Calculated properties

Formula; Space group; System; Functional; Remark; Result; lab value
MoWGe4; Cmmm; -; r2SCAN meta-GGA; -; computed VBM–CBM gap 0.00 eV; -
NaGeN; P6_3mc; -; HSE06 hybrid DFT; -; computed minimum direct band gap 3.029 eV; -
Ir3PtSi4; P4/mmm; -; DFT (PBEsol); -; frequency of the lowest Γ-point optical mode (negative values denote imaginary frequencies) 13.63 1/cm; -
SiN (silicon mononitride); Pnnm; -; DFT-LDA; -; computed VBM–CBM gap 1.56 eV; -
C11b Cr2Al; I4/mmm; +1.6% biaxial strain in the (110) plane, other dimensions held; optB88-vdW; -; "density of states within about 0.2 eV of the Fermi energy 0.875 states/eV per atom; mean carrier speed at the Fermi energy 2.691 10⁵ m/s; E_strain 8.165 meV per atom; mean in-plane stress σ_∥ (positive = tensile) 6.447 GPa"; -
Ca2RhNi2; Immm; -; DFT (PBEsol); without LO-TO splitting; top zone-centre optical mode 256 1/cm; -
Ta2WSiC4; P3m1; -; HSE06 hybrid DFT; -; computed VBM–CBM gap 0.00 eV; -
Mg2Zn3S4Te; R3m; -; GW (G0W0@r2SCAN); -; computed minimum direct band gap 1.707 eV; -
KNbO3; P4mm; +2% uniaxial strain along [001], other dimensions held; DD-r2SCANH; -; computed minimum direct band gap 4.540 eV; -
VMnCd; I4mm; -; HSE06 hybrid DFT; -; frequency of the lowest Γ-point optical mode (negative values denote imaginary frequencies) 135.2 1/cm; -
BiYF6; Fm-3m; -; r2SCAN meta-GGA; -; "D_calc 3.904 g/cc; mean NN distance 2.187 Å; length of lattice vector a 8.882 Å; mean distance between the yttrium site and the 6 closest atoms 2.176 Å"; -
La2PtAg3; Pmm2; -; r2SCAN+rVV10; -; density of states within about 0.4 eV of the Fermi energy 0.642 states/eV per atom; -
Hf2TaCN; R3m; -; optB86b-vdW; -; density of states within about 0.2 eV of the Fermi energy 0.224 states/eV per atom; -
Cs2MgIBr3; Immm; -; vdW-DF-C09; -; electron effective mass m* 0.39 m0; -
RhPd5; P4/mmm; -; r2SCAN meta-GGA; -; average volume per atom 14.7 Å³ per atom; -
Mo2CuAl9; P312; -; DFT (PBEsol); -; "elastic constant C33 246.4 GPa; elastic constant C44 87.01 GPa; Hill-averaged Poisson ratio 0.364"; -
Ga2Al4Sb3As3; Pmm2; -; PET-OMAD-S+D3(BJ) (machine-learned potential); without LO-TO splitting; top zone-centre optical mode 363 1/cm; -
Hf3Ru2Pd; P4/mmm; -; SCAN+rVV10; -; density of states within about 0.2 eV of the Fermi energy 0.565 states/eV per atom; -
LuGdO4; Cm; -; DFT (PBEsol); -; "D_calc 8.711 g/cc; mean NN distance 1.972 Å; length of lattice vector a 6.752 Å; lattice parameter b 3.685 Å; c lattice constant 6.106 Å; β (conventional cell) 96.14 °"; -
Li2Ba2ZrS5; C2/m; -; GW (G0W0@r2SCAN); -; computed VBM–CBM gap 2.35 eV; -
Ca2ZnHgAs2; Cm; -; DFT-LDA; doubtful: it includes the strain energy of another functional's geometry; mixing energy relative to CaZnAs and CaHgAs in the C2/m structure -16.73 meV per atom; -
VRhZn; P4/nmm; -3% biaxial strain in the (001) plane, other dimensions held; HSE06 hybrid DFT; -; "E_strain 38.04 meV per atom; mean in-plane stress σ_∥ (positive = tensile) -16.23 GPa"; -
BaYNO; P4/mmm; -; DFT (PBEsol); -; enthalpy of formation -1.89 eV/atom; -
Tl2ZrF6; P-3m1; at 7.5 GPa; SOGGA; -; average volume per atom 14.5 Å³ per atom; -
CrIrTe; Cmcm; +1.2% shear strain between [010] and [001]; r2SCAN+D3(BJ); -; "mean NN distance 2.482 Å; minimum first-shell distance around Te 2.630 Å; longest Te–X distance (X = first-shell neighbor) 2.758 Å"; -
Sr2FeH6; Fm-3m; -; DFT-LDA; -; computed minimum direct band gap 1.204 eV; -
In4AlP2Sb3; R3m; -; r2SCAN meta-GGA; without LO-TO splitting; top zone-centre optical mode 418 1/cm; -
ilmenite-type MnNiO3; R-3; -1% biaxial strain in the (0001) plane; vdW-DF-cx; -; net magnetization 0.20 μB/atom; unstrained MnNiO3 (R-3): saturation moment per atom = 0.088 μB (298 K, room temperature, not ground state)
ZrTi5Sn2; I4/mmm; -; DFT (PBEsol); doubtful: the cell and its end members may not have kept one structure; mixing energy relative to Ti3Sn and Zr3Sn in the Pm-3m structure 16.31 meV per atom; -
LiCaScF6; P3; -; DFT (PBEsol); -; enthalpy of formation -3.69 eV/atom; -
Cd5Hg2S6Se; Imm2; -; DFT (PBEsol); doubtful: the gap is so narrow that the bands may be inverted; directional harmonic mean hole mass ⟨1/m_h*⟩⁻¹ 0.153 m0; -
BeMgCd2Te4; P-42m; +0.8% biaxial strain in the (001) plane; HSE06 hybrid DFT; -; computed VBM–CBM gap 2.33 eV; -